Calculated properties

r²SCAN+rVV10//rev-vdW-DF2 predicts that the reaction Al(CH3)2Cl* + RuCl2(CO)3* → Al(CH3)2Cl2* + RuCl(CO)3* on Al/Ru-terminated RuAl(110) (remark: the same calculation in rev-vdW-DF2 missed its lab check; a lower minimum lies just before the saddle; only an estimate, as no saddle converged; the slab's lower magnetic state isn't used; further bonds break past the saddle; the top lies below the separated reactants or products) has a ΔE‡ from the separately adsorbed reactants of -0.17 eV.
ωB97M-V/C-PCM//B3LYP-D4 gives the aqueous cleavage of the Si-N bond of Si(NH2)3-NHSiH3 (a cluster model of silicon nitride) by water (helped by H3PO4) (3 further explicit waters, etchant at 1 mol/L, associative path) (remark: this method missed its lab check) a Gibbs energy change ΔG for forming the prereaction complex from the separated reactants at 25 °C of -5.0 kJ mol⁻¹, a Gibbs free energy at 25 °C of adduct intermediate Int1 referenced to the infinitely separated reactants of 3.7 kJ mol⁻¹, a Gibbs energy ΔG at 25 °C of transition state 2 (2 hydrogen transfers) referenced to infinitely separated reactants of 15.2 kJ mol⁻¹, a ΔG(IM2) relative to isolated reactants (adduct, T = 25 °C) of -45.6 kJ mol⁻¹ and a ΔG(separated reactants → adduct IM3) at 25 °C of -18.2 kJ mol⁻¹.